DFT results

amorphous InGaZnO₄, O atom (bonded to 1 In and 2 Ga at 1.84 to 2.17 Å), non-defective cell, melt-quench realization 8
functional: r2SCAN with semicore states
remark: such values missed their lab check; a learned potential made the glass
quadrupole coupling C_Q of ¹⁷O: 4.96 MHz